Computed values

compound	space group	theory	computed smallest valence-to-conduction band separation at the same k-point [eV]	computed E_gap with SO coupling [eV]	computed Eg^dir (with SOC) [eV]
CuLaCaTeSe2	Cmcm, no. 63	HSE06 hybrid DFT	1.60	1.52	1.52